Simulation summary

polar orthorhombic (Pca21) Hf0.25Zr0.75O2 with Gd on 6.25% of the cation sites and compensating vacancies on 1.56% of the O sites, stress-free, one quasi-random Zr23Hf7Gd2O63 cell | r2SCAN+rVV10 | O effective coordination number 3.4 | mean O bond length 2.145 Å
polar o-HfO2 co-doped on the cation sublattice with Y (6.25%) and Ta (6.25%), εxx = εyy = -2% referred to the polar phase's (001) plane, this phase's own lowest-energy orientation, one SQS realization, Hf28Y2Ta2O64 | r2SCAN+rVV10 | O effective coordination number 3.4 | mean O bond length 2.127 Å
polar o-HfO2 co-doped on the cation sublattice with Y (12.5%) and Mo (6.25%), stress-free, Hf26Y4Mo2O64 SQS supercell, one configuration | r2SCAN+rVV10 | O effective coordination number 3.2 | mean O bond length 2.114 Å
Si-doped zinc-blende Zn0.67Mg0.33O (4.17% of cation sites) with 4.17% compensating cation vacancies, stress-free, Zn28Mg16Si2O48 SQS supercell, one configuration | r2SCAN+rVV10 | O effective coordination number 3.5 | mean O bond length 1.918 Å
Li-Y co-doped h-BN-like ZnO (4.17% Li, 4.17% Y of cation sites), constrained to be planar, stress-free, Zn44Li2Y2O48 SQS supercell, one configuration | r2SCAN+rVV10 | O effective coordination number 4.4 | mean O bond length 2.029 Å
antipolar orthorhombic (Pbca) Hf0.5Zr0.5O2 with Y on 12.5% of the cation sites and compensating vacancies on 3.12% of the O sites, clamped to the polar phase's (001) plane at 0% biaxial strain, in its own lowest orientation, one quasi-random Hf14Zr14Y4O62 cell | r2SCAN+rVV10 | O effective coordination number 3.4 | mean O bond length 2.146 Å
Ga-doped polar orthorhombic Hf0.75Zr0.25O2 (Pca2₁) with Ga on 12.5% of cation sites and charge-compensating vacancies on 3.12% of O sites, stress-free, Hf21Zr7Ga4O62 SQS supercell, one configuration | r2SCAN+rVV10 | O effective coordination number 3.2 | mean O bond length 2.098 Å
orthorhombic antipolar HfO2 (space group No. 61, Pbca) containing barium on 3.12% and tantalum on 6.25% of its cation sites, stress-free, Hf29Ta2BaO64 SQS supercell, one configuration | r2SCAN+rVV10 | O effective coordination number 3.3 | mean O bond length 2.127 Å
tetragonal (P42/nmc) HfO2 with Sc on 12.5% of the cation sites and Mo on 6.25% of the cation sites, stress-free, one quasi-random Hf26Sc4Mo2O64 cell | r2SCAN+rVV10 (remark: the tetragonal cell is distorted, and is tetragonal only on average) | O effective coordination number 3.2 | mean O bond length 2.107 Å
Sr-doped polar orthorhombic Hf0.5Zr0.5O2 (Pca2₁) with Sr on 6.25% of cation sites and charge-compensating vacancies on 3.12% of O sites, (001) thin film under +2% biaxial strain, one quasirandom Hf15Zr15Sr2O62 supercell | r2SCAN+rVV10 | O effective coordination number 3.2 | mean O bond length 2.145 Å
monoclinic HfO2 (P21/c) alloyed with Y and W at 6.25% and 3.12% of the metal sites, respectively, stress-free, Hf29Y2WO64 SQS supercell, one configuration | r2SCAN+rVV10 | O effective coordination number 3.4 | mean O bond length 2.125 Å
monoclinic HfO2 (P21/c) alloyed with Sr and Ta at 6.25% and 12.5% of the metal sites, respectively, stress-free, Hf26Ta4Sr2O64 SQS supercell, one configuration | r2SCAN+rVV10 | O effective coordination number 3.3 | mean O bond length 2.118 Å
t-phase Hf0.75Zr0.25O2 (P42/nmc) with 6.25% Al (cation-site basis) and 1.56% compensating O vacancies (O-site basis), stress-free, Hf23Zr7Al2O63 SQS supercell, one configuration | r2SCAN+rVV10 (remark: the tetragonal cell is distorted, and is tetragonal only on average) | O effective coordination number 3.1 | mean O bond length 2.104 Å
non-polar orthorhombic (Pbcn) HfO2 with Sc on 9.38% of the cation sites and V on 9.38% of the cation sites, stress-free, one quasi-random Hf26Sc3V3O64 cell | r2SCAN+rVV10 | O effective coordination number 2.7 | mean O bond length 2.034 Å